With HISS+SOC, we obtain for AuCu2VSe4 (P-42m) an elastic constant C13 of 17.51 GPa, an elastic constant C33 of 74.29 GPa, an elastic constant C44 of 15.44 GPa, a Poisson's ratio (Hill average) of 0.262, a longitudinal speed of sound in a polycrystal of 3.137 km/s and a transverse speed of sound in a polycrystal of 1.782 km/s.

Calculations on Mo2Ru (I4/mmm) with DFT-PBEsol yield an elastic constant C13 of 236.7 GPa, an elastic constant C33 of 370.5 GPa, an elastic constant C44 of 81.46 GPa, a Poisson's ratio (Hill average) of 0.382, a longitudinal speed of sound in a polycrystal of 5.924 km/s and a transverse speed of sound in a polycrystal of 2.588 km/s.

With DFT-PBEsol, we obtain for BaZnPH (P3m1) an elastic constant C13 of 32.79 GPa, an elastic constant C33 of 75.93 GPa, an elastic constant C44 of 46.35 GPa, a Poisson's ratio (Hill average) of 0.216, a longitudinal speed of sound in a polycrystal of 4.642 km/s and a transverse speed of sound in a polycrystal of 2.794 km/s.

Calculations on CaHfPt2 (P4/mmm) with DFT-PBEsol yield an elastic constant C13 of 74.37 GPa, an elastic constant C33 of 157.4 GPa, an elastic constant C44 of 39.17 GPa, a Drude plasma energy (mean over directions) of 5.388 eV, a Drude plasma energy (in the basal plane) of 5.661 eV and a Drude plasma energy (along c) of 4.797 eV.

Calculations on ordered TaReS3.5Se0.5 (P3m1) with rVV10 yield an elastic constant C13 of 13.75 GPa, an elastic constant C33 of 62.11 GPa, an elastic constant C44 of 10.31 GPa, a largest spin moment on one atom of 0.311 μB and a Poisson's ratio (Hill average) of 0.321.

Calculations on TiRhAg2 (I4/mmm) with DFT-PBEsol yield an elastic constant C13 of 117.5 GPa, an elastic constant C33 of 231.0 GPa, an elastic constant C44 of 86.20 GPa and a Poisson's ratio (Hill average) of 0.330.

With PBEsol+D3, we obtain for Ga2SiTe (I-42d) an elastic constant C13 of 45.12 GPa, an elastic constant C33 of 92.35 GPa, an elastic constant C44 of 41.23 GPa, a Poisson's ratio (Hill average) of 0.273, a longitudinal speed of sound in a polycrystal of 4.624 km/s and a transverse speed of sound in a polycrystal of 2.583 km/s.

With optB88-vdW, we obtain for CsLaTe2 (R-3m) an elastic constant C13 of 18.96 GPa, an elastic constant C33 of 47.03 GPa, an elastic constant C44 of 19.16 GPa, a Poisson's ratio (Hill average) of 0.264, a longitudinal speed of sound in a polycrystal of 3.105 km/s and a transverse speed of sound in a polycrystal of 1.760 km/s.

With DFT-PBEsol, we obtain for FePdAl2 (P4/mmm) an elastic constant C13 of 127.4 GPa, an elastic constant C33 of 289.5 GPa, an elastic constant C44 of 113.6 GPa, a Poisson's ratio (Hill average) of 0.265, a longitudinal speed of sound in a polycrystal of 6.708 km/s and a transverse speed of sound in a polycrystal of 3.792 km/s.

Calculations on MoCuNi2 (I4/mmm) with DFT-PBEsol yield an elastic constant C13 of 217.1 GPa, an elastic constant C33 of 298.7 GPa, an elastic constant C44 of 131.9 GPa, a Drude plasma energy (mean over directions) of 3.506 eV, a Drude plasma energy (in the basal plane) of 3.685 eV and a resistivity times mean free path, ρλ (mean over directions) of 9.360 10⁻¹⁶ Ω m².

With HSEsol, we obtain for ZrPtO4 (I41md) an elastic constant C13 of 221.5 GPa, an elastic constant C33 of 428.6 GPa, an elastic constant C44 of 97.40 GPa, a Poisson's ratio (Hill average) of 0.344, a longitudinal speed of sound in a polycrystal of 6.678 km/s and a transverse speed of sound in a polycrystal of 3.255 km/s.

With HSE12s, we obtain for K2LiIrCl6 (I4/m) an elastic constant C13 of 20.56 GPa, an elastic constant C33 of 31.35 GPa, an elastic constant C44 of 9.42 GPa, a Poisson's ratio (Hill average) of 0.334, a longitudinal speed of sound in a polycrystal of 3.356 km/s and a transverse speed of sound in a polycrystal of 1.676 km/s.

Calculations on ordered Sn0.1Si0.9 (I-4) with DFT-PBEsol yield an elastic constant C13 of 58.32 GPa, an elastic constant C33 of 143.5 GPa, an elastic constant C44 of 67.74 GPa, a Poisson's ratio (Hill average) of 0.233, a Vickers hardness (empirical estimate) of 8.458 GPa and a longitudinal speed of sound in a polycrystal of 7.443 km/s.

With DFT-PBEsol, we obtain for MnNi2CuN (P4/mmm) (remark: not the ground state) an elastic constant C13 of 93.51 GPa, an elastic constant C33 of 216.5 GPa, an elastic constant C44 of 50.63 GPa, a largest spin moment on one atom of 2.549 μB, a Poisson's ratio (Hill average) of 0.330 and a longitudinal speed of sound in a polycrystal of 5.681 km/s.

Calculations on SrGaAlS4 (P4/nbm) with DFT-PBEsol yield an elastic constant C13 of 18.35 GPa, an elastic constant C33 of 115.9 GPa, an elastic constant C44 of 21.49 GPa, a Poisson's ratio (Hill average) of 0.245, a longitudinal speed of sound in a polycrystal of 4.666 km/s and a transverse speed of sound in a polycrystal of 2.713 km/s.

Calculations on MgSnTe2 (P3m1) with BEEF-vdW yield an elastic constant C13 of 18.37 GPa, an elastic constant C33 of 41.90 GPa, an elastic constant C44 of 11.35 GPa, a Poisson's ratio (Hill average) of 0.306, a longitudinal speed of sound in a polycrystal of 3.136 km/s and a transverse speed of sound in a polycrystal of 1.657 km/s.

With DFT-PBEsol, we obtain for Al7P5As2 (R3m) an elastic constant C13 of 44.23 GPa, an elastic constant C33 of 158.7 GPa, an elastic constant C44 of 38.54 GPa, a Poisson's ratio (Hill average) of 0.274, a Vickers hardness (empirical estimate) of 6.623 GPa and a longitudinal speed of sound in a polycrystal of 7.129 km/s.

Calculations on LiCuGa2Se4 (I-42m) with DFT-PBEsol yield an elastic constant C13 of 43.13 GPa, an elastic constant C33 of 75.59 GPa, an elastic constant C44 of 30.08 GPa, a Poisson's ratio (Hill average) of 0.310, a longitudinal speed of sound in a polycrystal of 4.159 km/s and a transverse speed of sound in a polycrystal of 2.184 km/s.

Calculations on ordered Hg0.4Zn0.6S (R3m) with DFT-PBEsol yield an elastic constant C13 of 48.70 GPa, an elastic constant C33 of 131.3 GPa, an elastic constant C44 of 21.33 GPa, a Poisson's ratio (Hill average) of 0.343, a longitudinal speed of sound in a polycrystal of 4.154 km/s and a transverse speed of sound in a polycrystal of 2.032 km/s.

With DFT-r2SCAN, we obtain for Ba3S2Se (P-3m1) an elastic constant C13 of 30.56 GPa, an elastic constant C33 of 66.76 GPa, an elastic constant C44 of 32.32 GPa, a Poisson's ratio (Hill average) of 0.256, a longitudinal speed of sound in a polycrystal of 4.109 km/s and a transverse speed of sound in a polycrystal of 2.353 km/s.

With DFT-r2SCAN, we obtain for RbTlSn2Cl6 (R3) (remark: doubtful: it relaxed to a cell whose proportions differ from the given one's by over 8%) an elastic constant C13 of 4.99 GPa, an elastic constant C33 of 9.28 GPa, an elastic constant C44 of 2.53 GPa, a Poisson's ratio (Hill average) of 0.400, a longitudinal speed of sound in a polycrystal of 1.768 km/s and a transverse speed of sound in a polycrystal of 0.720 km/s.

Calculations on ZnVN2 (R-3m) with DFT-PBEsol yield an elastic constant C13 of 164.8 GPa, an elastic constant C33 of 413.4 GPa, an elastic constant C44 of 39.89 GPa, a Drude plasma energy (mean over directions) of 4.150 eV, a Drude plasma energy (in the basal plane) of 4.938 eV and a Drude plasma energy (along c) of 1.699 eV.

With rVV10, we obtain for ZrHf2SSe5 (P3m1) an elastic constant C13 of 11.43 GPa, an elastic constant C33 of 43.37 GPa, an elastic constant C44 of 10.90 GPa and a Poisson's ratio (Hill average) of 0.237.

Calculations on TiV2S4Se2 (P-3m1) with rVV10 yield an elastic constant C13 of 17.26 GPa, an elastic constant C33 of 47.27 GPa, an elastic constant C44 of 13.14 GPa, a largest spin moment on one atom of 0.904 μB and a Poisson's ratio (Hill average) of 0.232.

With DFT-HSE06, we obtain for ZrAl2Mn3 (P4/mmm) an elastic constant C13 of 71.45 GPa, an elastic constant C33 of 96.98 GPa, an elastic constant C44 of 94.91 GPa, a largest spin moment on one atom of 4.219 μB and a Poisson's ratio (Hill average) of 0.243.

Calculations on WCuNi2 (I-4m2) with DFT-PBEsol yield an elastic constant C13 of 222.9 GPa, an elastic constant C33 of 312.4 GPa, an elastic constant C44 of 137.1 GPa, a Drude plasma energy (mean over directions) of 3.731 eV, a Drude plasma energy (in the basal plane) of 4.373 eV and a Drude plasma energy (along c) of 1.872 eV.

Calculations on MoGe (P4/nmm) with DFT-r2SCAN yield an elastic constant C13 of 141.5 GPa, an elastic constant C33 of 302.3 GPa, an elastic constant C44 of 162.8 GPa, a Poisson's ratio (Hill average) of 0.233, a longitudinal speed of sound in a polycrystal of 6.343 km/s and a transverse speed of sound in a polycrystal of 3.742 km/s.

Calculations on Sc2O2Se (P-3m1) with DFT-r2SCAN yield an elastic constant C13 of 89.13 GPa, an elastic constant C33 of 243.4 GPa, an elastic constant C44 of 90.71 GPa, a Poisson's ratio (Hill average) of 0.266, a longitudinal speed of sound in a polycrystal of 7.186 km/s and a transverse speed of sound in a polycrystal of 4.060 km/s.

With DFT-PBEsol, we obtain for MgCd2ZnS4 (R3m) an elastic constant C13 of 44.56 GPa, an elastic constant C33 of 109.2 GPa, an elastic constant C44 of 16.74 GPa, a Poisson's ratio (Hill average) of 0.358, a longitudinal speed of sound in a polycrystal of 4.710 km/s and a transverse speed of sound in a polycrystal of 2.217 km/s.

With DFT-PBEsol, we obtain for Be2AgGaSe4 (I-42m) an elastic constant C13 of 56.55 GPa, an elastic constant C33 of 102.4 GPa, an elastic constant C44 of 39.84 GPa, a Poisson's ratio (Hill average) of 0.306, a longitudinal speed of sound in a polycrystal of 4.624 km/s and a transverse speed of sound in a polycrystal of 2.445 km/s.

With DFT-PBEsol, we obtain for BePb3STe3 (R3m) an elastic constant C13 of 21.45 GPa, an elastic constant C33 of 77.04 GPa, an elastic constant C44 of 2.87 GPa, a Poisson's ratio (Hill average) of 0.403, a longitudinal speed of sound in a polycrystal of 2.551 km/s and a transverse speed of sound in a polycrystal of 1.027 km/s.

Calculations on Ba3Lu4O9 (R32) with DFT-PBEsol yield an elastic constant C13 of 59.86 GPa, an elastic constant C33 of 228.3 GPa, an elastic constant C44 of 43.84 GPa, a Poisson's ratio (Hill average) of 0.293, a longitudinal speed of sound in a polycrystal of 4.832 km/s and a transverse speed of sound in a polycrystal of 2.612 km/s.